{"compound": "amorphous SiO2 (low density)", "system": "one Xe atom, at one cell's lowest site, centred 3.6 Å from the nearest atom of the undisturbed glass, closest contact Xe to O 3.62 Å, at rest", "method": "r2SCAN+rVV10", "remark": "the glass is a bond-switching model", "largest harmonic wavenumber of the guest species with the host immobilized [cm⁻¹]": 40, "2nd highest harmonic frequency of the guest (host atoms fixed) [cm⁻¹]": 20, "harmonic vibrational frequency of the guest's 3rd highest mode with the glass atoms frozen [cm⁻¹]": 10}
{"compound": "the reaction SiClF3* → SiClF2* + F* on Si-terminated IrSi(011) (axes b < a < c)", "method": "optB88-vdW//rev-vdW-DF2", "remark": "the same calculation in rev-vdW-DF2 missed its lab check", "forward activation barrier from the adsorbed reactant [eV]": 0.71, "ETS relative to the gas-phase reactant [eV]": 0.32}
{"compound": "elementary step CH2CNC* + O* → CHCNC* + OH* on Ru(10-15)", "method": "r2SCAN+rVV10//rev-vdW-DF2", "remark": "the same calculation in rev-vdW-DF2 missed its lab check", "barrier height from the separately adsorbed reactants [eV]": 2.15}
{"compound": "m-HfO2 (-111) slab in vacuum (P21/c, 3 cation layers)", "system": "with 4 × (O replaced by 2 F) on each face per 44 Å² cell", "method": "r2SCAN+rVV10", "remark": "not checked against measurements", "CN_eff (cation layer 1 from the surface, two-face average)": 6.6, "CN_eff (cation layer 2 from the surface, two-face average)": 6.7}
{"compound": "O-site F dopant in amorphous InGaZnO (In/Ga/Zn = 5/1/3)", "system": "at an O site originally bonded to Zn at 1.99 Å, In at 2.05 Å, In at 2.09 Å, Fermi level at the conduction band minimum, against ½F2 and ½O2", "method": "HSE06 hybrid DFT", "remark": "a learned potential made the glass; not checked against measurements; one site in one model", "formation energy of the defect in the +1 charge state [eV]": -1.66}
{"compound": "Ni(C10H12N2O8)(H2O)²⁻ ion in water solution", "system": "octahedral, triplet, ligand bound by 2 amine N and 3 carboxyl O; ligand, in any protonation state: ethylenediaminetetraacetate", "method": "B3LYP-D4/C-PCM with no outer waters", "remark": "a species may have a lower form", "minimum Ni–O_carboxyl bond distance [Å]": 2.051, "d_max(Ni–O_carboxyl) [Å]": 2.097, "shortest bond length from Ni to the ligand's amine N [Å]": 2.102, "longest bond length from Ni to the ligand's amine N [Å]": 2.199, "Ni–Ow bond distance [Å]": 2.087}
{"compound": "Ni2Si", "space_group": "Pnma, No. 62", "system": "random substitution of nickel by silicon, 3.1 per 100 lattice sites, or 5% of the Ni sites, atoms at rest, averaged over directions", "method": "LDA + Kubo-Greenwood on PBEsol geometries", "remark": "not checked against measurements", "residual (zero-temperature) resistivity [μΩ-cm]": 42.5, "specific residual resistivity of the defects ρ0/c [μΩ cm per % of sites]": 14}
{"compound": "TS(Rh(CH2CHCH2)(CO)2 + Si2H6 → Rh(CH2CHCH2)(SiH3)2(CO)2, gas-phase oxidative addition)", "system": "singlet path", "method": "ωB97X-D3(BJ)", "d(Si–Si) of the breaking bond [Å]": 2.38, "MBO of the breaking Si–Si bond": 0.86, "Rh-Si distance (shorter forming bond) [Å]": 2.83, "Rh-Si Mayer bond order (shorter forming bond)": 0.22, "Rh-Si distance (longer forming bond) [Å]": 2.90, "Rh-Si Mayer bond order (longer forming bond)": 0.19}
{"compound": "hexagonal VB2", "method": "DFT (PBEsol)", "remark": "not checked against measurements", "(ħω_p,a)² [eV²]": 34.8, "ħ²ω_p² (Drude, E ∥ c) [eV²]": 45.1}
{"compound": "regular Si-Si bond with added H and OH near the interface of SiO2 on Si(001) (model 2)", "system": "1.9 Å into the Si from interface 1", "method": "HSE06 hybrid DFT", "remark": "one site in one model; a lower structure may be missing; not checked against measurements", "passivation reaction energy (negative if exothermic) exchanging atoms with H2 molecules and O2 molecules (Fermi level at mid-gap of Si) [eV]": -3.21, "passivation reaction energy (negative if exothermic) from H2O (Fermi level at mid-gap of Si) [eV]": -0.6}
{"compound": "aqueous cleavage of the Ti-N bond of Ti(NH2)3-NHTi(NH2)3 (a cluster model of a nitrogen-rich nitride of Ti) by acid hydrolysis with H3O⁺", "system": "3 further explicit waters, etchant at 1 mol/L, hydrolysis", "method": "ωB97M-V/C-PCM//B3LYP-D4", "remark": "this method missed its lab check; the change with temperature is unreliable; the metal has fewer neighbors than in many solids, so may react far more easily than its film; the metal may hold too few waters; ωB97M-V's barriers on metals are below measured ones; forms with a further bridge, which can be much lower, were left out", "log₁₀(k_TST/s⁻¹) per bond (80 °C, [etchant] = 1 M)": 6.0, "log₁₀(k_TST/s⁻¹) per bond (160 °C, [etchant] = 1 M)": 7.3}
{"compound": "an isolated pair of neutral Cd and Hg atoms", "system": "lowest electronic state found, relative to the separate atoms", "method": "scalar-relativistic MP2", "remark": "not checked against measurements", "interatomic potential energy U(r) at r = 1.5 Å [eV]": 40.86, "interatomic potential energy U(r) at r = 1.6 Å [eV]": 26.82, "interatomic potential energy U(r) at r = 1.8 Å [eV]": 11.56, "interatomic potential energy U(r) at r = 2 Å [eV]": 4.949, "interatomic potential energy U(r) at r = 2.2 Å [eV]": 2.080, "interatomic potential energy U(r) at r = 2.4 Å [eV]": 0.834}
{"compound": "amorphous In-Ga-Zn oxide (In:Ga:Zn = 2:1:2)", "system": "O atom (bonded to 2 In and 2 Zn; 3.26 Å from the defect) at an O vacancy holding one H (charge -1; as H on metal; the missing O was bonded to 3 In; nearest metals In at 2.1 Å, In at 2.1 Å, In at 2.2 Å, Ga at 3.3 Å and In at 3.3 Å)", "method": "r2SCAN meta-GGA", "remark": "not checked against measurements; a learned potential made the glass; metals trap two of the electrons, and in HSE06 such forms are almost never as stable as charge +1; without the cell's charged background, about 0.2 eV higher per unit of positive charge; with the core hole its sign may differ", "O 1s binding energy shift in the initial-state approximation, relative to the O mean in the pristine film [eV]": -0.46, "initial-state O 1s core-level binding energy shift relative to the same atom in the defect-free structure [eV]": -0.11}
{"compound": "CH3CHNCH3* on Al/Sc-terminated Al3Sc(111)", "method": "r2SCAN+rVV10//rev-vdW-DF2", "remark": "the same calculation in rev-vdW-DF2 missed its lab check on binding energies", "adsorption free energy in the harmonic approximation at 200 °C and 10 Pa [eV]": -0.55, "adsorption free energy in the harmonic approximation at 300 °C and 10 Pa [eV]": -0.26, "adsorption free energy in the harmonic approximation at 400 °C and 10 Pa [eV]": 0.01}
{"compound": "gas-phase reaction Zr(SiMe3)Cl3 → ZrCl3 + SiMe3", "method": "PBE0-D3(BJ)", "remark": "not checked against measurements", "BDE_298 [kJ/mol]": 227.5, "ΔS of reaction at T = 298 K and p = 1 bar [J/(mol K)]": 174}
{"compound": "gaseous SiCl3CH3", "method": "PBE0-D3(BJ)", "dipole moment μ [D]": 1.97, "HOMO energy [eV]": -9.18, "calculated frontier orbital energy gap [eV]": 8.76, "ZPE [kJ/mol]": 111.7, "S⦵ at 298 K [J/(mol K)]": 350}
{"compound": "low-density amorphous InGaZnO4 (5.53 g/cm³)", "system": "O atom (bonded to 2 Ga and 1 Zn; 2.57 Å from the defect) at interstitial H (charge -1; as H on metal; nearest metals Zn at 1.7 Å, Ga at 1.8 Å, Zn at 2.2 Å, Ga at 2.9 Å and Ga at 3.1 Å)", "method": "HSE06 on r2SCAN geometries", "remark": "such values missed their lab check; a learned potential made the glass; usually not the lowest form at this charge", "¹⁷O quadrupole coupling C_Q (eQV_zz/h) [MHz]": 4.49}
{"compound": "amorphous oxide of Ga and Zn in the atomic ratio 1:5", "system": "O atom (bonded to 1 Ga and 3 Zn; 3.57 Å from the defect) at an O vacancy (charge 0; the missing O was bonded to 4 Zn; nearest metals Zn at 1.4 Å, Zn at 1.9 Å, Zn at 1.9 Å, Ga at 3.3 Å and Zn at 3.5 Å)", "method": "r2SCAN meta-GGA", "remark": "such values missed their lab check; a learned potential made the glass", "¹⁷O quadrupole coupling C_Q (eQV_zz/h) [MHz]": -2.40, "EFG tensor asymmetry": 0.85}
{"compound": "the gas-phase dissociation Sc(SiH3)3⁺ (rearranged) → Sc(SiH3)2⁺ (rearranged) + SiH3", "method": "ωB97M-V//ωB97X-D3(BJ)", "remark": "not checked against measurements; unsure, as CCSD(T) disagrees", "D(0 K) [eV]": 2.13}
{"compound": "amorphous In-Ga oxide (In:Ga = 1:5)", "system": "O atom (bonded to 3 Ga; 2.58 Å from the defect) at an O vacancy (charge +2; the missing O was bonded to 3 Ga; nearest metals Ga at 2.0 Å, Ga at 2.1 Å, Ga at 2.5 Å, In at 3.0 Å and Ga at 3.3 Å)", "method": "r2SCAN meta-GGA", "remark": "such values missed their lab check; a learned potential made the glass", "¹⁷O quadrupole coupling C_Q (eQV_zz/h) [MHz]": 7.07, "EFG tensor asymmetry": 0.41}
{"compound": "O-site N dopant in amorphous InGaZnO (In/Ga/Zn = 1/1/2)", "method": "HSE06 (relaxed in HSE06)", "remark": "a learned potential made the glass; not checked against measurements, and a related check on crystals missed", "standard deviation of the ε(+1/-1) transition level across defect sites [eV]": 0.33, "standard deviation of the ε(+1/0) transition level across defect sites [eV]": 0.48, "standard deviation of the ε(0/-1) transition level across defect sites [eV]": 0.31, "σ[ε(+1/-1) − EV] over sites [eV]": 0.32, "σ[ε(+1/0) − EV] over sites [eV]": 0.49, "σ[ε(0/-1) − EV] over sites [eV]": 0.28}
{"compound": "IrCl(PF3) + PF3 dissociation channel of the isolated IrCl(PF3)2 molecule", "method": "ωB97M-V//ωB97X-D3(BJ)", "remark": "not checked against measurements; includes a large, rough spin-orbit shift", "energy required to break the bond at T = 0 K [eV]": 2.33}
{"compound": "β-Si3N4(0001) slab terminated by 6.0 NH2 and 6.0 NH per square nanometer of surface", "system": "C atom (bonded to H and 2 C; one of 3 alike) of intact adsorbed MgCp2, coverage 0.67 per nm²", "method": "r2SCAN+rVV10", "remark": "partly dissociated, with a bond stretched by over 18%", "interatomic distance between bonded C and H atoms [Å]": 1.08, "C–C bond length [Å]": 1.41, "height above the topmost non-hydrogen atom of the adsorbate-free surface [Å]": 2.5}
{"compound": "a-Al2O3 (7.2 OH/nm²)", "system": "C atom (bonded to 2 H, C and Al; C-C 1.54 Å, C-Al 2.02 Å) of intact adsorbed AlEt3, coverage 0.90 per nm²", "method": "HSE06 ΔSCF on r2SCAN+rVV10 geometries", "remark": "not checked against measurements; one small patch, and a learned potential made the glass; the surface is metastable, as it has a lower form", "C 1s BE shift from C bound to 2 H, C and Al in gas-phase TEAl [eV]": -1.26}